When an O atom (bonded to 1 In, 1 Ga and 1 Zn; 3.26 Å from the defect) at interstitial H (charge -1; as H on metal; nearest metals Zn at 1.8 Å, Zn at 2.0 Å, Ga at 2.0 Å, Ga at 2.8 Å and Zn at 3.1 Å) in a-InGaZnO4 obtained at a quenching rate of 3 K ps⁻¹ is calculated with LAK on r²SCAN geometries (remark: such values missed their lab check; a learned potential made the glass; usually not the lowest form at this charge), the quadrupole coupling C_Q of ¹⁷O is 5.55 MHz.